Calculated properties

C4 Hf1 Ta4 V1 [R-3m, no. 166] was studied in r2SCAN+D3(BJ)-ATM+SOC, where its D(E) averaged from about 0.4 eV below to about 0.4 eV above EF equals 0.318 states/eV per atom.